[r²SCAN+rVV10] α-quartz SiO2(0001) with 9.7 geminal silanols per nm², etch step (*O)Si(OH)3 + H3PO4(g) → *OH + Si(OH)3(OPO(OH)2)(g) (H3PO4 breaking the last Si-O back bond; once the site has reacted with 1 H2O), 1.44 nm² cell: HOMO level of the slab before the etch step (E_vac = 0) = -7.94 eV, E_LUMO (slab, before reaction, vs. vacuum) = -1.64 eV, μ_⊥(TS) − μ_⊥(initial surface) per cell, positive toward the vacuum = 0.24 e Å
[r²SCAN on r²SCAN+rVV10 geometries] amorphous InGaZnO4 with 6.9 OH per nm², O atom (bonded to Ru; one of 4 alike) of intact adsorbed RuO4, coverage 0.86 per nm² (remark: one small patch, and a learned potential made the glass; the surface is metastable, as it has a lower form): max–min spread in initial-state O 1s chemical shifts among like atoms = 0.15 eV
[DD-r²SCAN] m-hafnium(IV) oxide, interstitial N (N_i), net spin 0 μB at charge -1 and 1 μB at charge -2 (remark: a lower electronic state was found; one charge is never the lowest (negative U); one vibration describes it poorly; from an extrapolated curve; such barriers missed their lab check, and real ones can be far lower): electron capture barrier E_b (classical, CCD, initial charge state q = -1) = 0.29 eV, electron capture barrier from Marcus theory (initial charge state -1) = 0.17 eV
[rev-vdW-DF2] surface reaction MoH(ads) + H(ads) → Mo(ads) + H2(ads) on Mo(110) (remark: this method puts whole depositions too far uphill): reaction energy for separately adsorbed reactants and products = 0.84 eV
[r²SCAN+rVV10] a rearranged form of amorphous Si3N4 with NH2 and NH, after adsorbing 1.7 HCl per nm², 1.16 nm² cell (remark: a rebuilt layer, which a real surface needn't reach; from a provisional projection; one patch of a glass that a learned potential made): initial-state average ICOHP of the back bonds to Si left unbroken, for surface N that gains 1 added H neighbors = -8.10 eV, ⟨ICOHP⟩ of intact N–Si backbonds, after modification, surface N with 1 added H = -8.38 eV
[RPA@PBEsol//r²SCAN+rVV10] acetylacetone (enol) adsorbed on Si(100)-(2×1), with one OH and one H on each dimer, and every OH on the same side of the row, coverage 0.85 per nm², intact (remark: not checked against measurements; at best metastable, as a reacted form is lower in r2SCAN+rVV10): adsorption energy (negative if bound) = -0.57 eV
[r²SCAN on r²SCAN+rVV10 geometries] gaseous triethoxyborane (B(OEt)3), C atom (bonded to 2 H, O and C; one of 3 alike), isolated molecule: net Bader charge of the carbon atom in the ground state = 0.50 e, C Bader charge (core-hole state, incl. hole charge) = -0.57 e